Calculated properties

W3MoTe2Se6 (space group R3m) / hybrid DFT (HSE06) / calculated band-gap energy 1.49 eV
GeSi3 (space group R-3m) / DFT (r2SCAN) / volume 20.7 Å³ per atom
trigonal NdTiTaO6 (space group P312) / r²SCANh (remark: 4f levels left out) / calculated band-gap energy 4.91 eV
cubic Sc2N4Te (space group Fd-3m) / DFT (r2SCAN) / shear modulus μ 112 GPa / Young's modulus E 281 GPa
Bi6WO12 (space group R-3), temperature: 900, bands: hse06, carriers: electrons, doping: 19 / AMSET without the carriers' screening of phonons (r²SCAN's bands fitted to HSE06's, without spin-orbit coupling) / Seebeck coefficient calculated with AMSET at 900 K and an electron concentration of 10¹⁹ cm⁻³ -570 uV/K / maximum n-type power factor at 900 K (AMSET) 6.8 μW/(cm K²) / peak n-type thermoelectric power factor S²σ at 900 K along the most favorable axis, from AMSET 7.9 μW/(cm K²) / AMSET n-type PF_best/PF_worst at 900 K and the optimal doping for the best axis 1.7 / peak n-type ZT at 900 K with an assumed lattice thermal conductivity 0.51
rhombohedral YSbCl6 (space group R-3) / hybrid DFT (HSE06) / calculated band-gap energy 3.85 eV
monoclinic silicon sesquitelluride (space group C2/c) / hybrid DFT (HSE06) / calculated minimum vertical gap between the valence and conduction bands 2.62 eV / mass per unit volume 3.89 g/cm^3 / energy above the convex hull of competing phases 8 meV atom⁻¹; vs experimental value: Si2Te3 (P-31c): density = 4.39 g/cm³; Si2Te3 (hexagonal, P-31c): band gap = 1.89 eV
tetragonal LaNiRuP2 (space group I-4m2) / DFT (r2SCAN) / mass per unit volume 7.00 g/cm^3 / energy above the convex hull of competing phases 67 meV atom⁻¹ / cohesive energy per atom 5.38 eV per atom / DOS(E_F) 0.67 per eV per atom
AlB2-type hafnium diboride(11-22) / DFT (r2SCAN) / work function 3.92 eV; vs experimental value: HfB2 (P6/mmm): work function = 3.85 eV
ScNi2B2C (space group I4/mmm), spin-orbit: if heavy / linear response in r²SCAN / total EPC strength 1.30
Nb5B4N2 (space group Immm) / DFT (r2SCAN) / formation energy -1.01 eV per atom
trigonal KNaZnIn2O5 (space group P3m1) / DFT (r2SCAN) / bulk modulus K 109 GPa